Computed values

Crystal  System  Method  Remark  Lowest barrier for a single H hop between metal atoms, charge state -1 [eV]
interstitial H in amorphous InGaZnO4 (cooled at 270 K/ps)  mean over 8 sites with 1 In + 1 Zn around the site  HSE06  a learned potential made the glass; not checked against measurements; in r2SCAN it would probably ionise first at some sites  1.02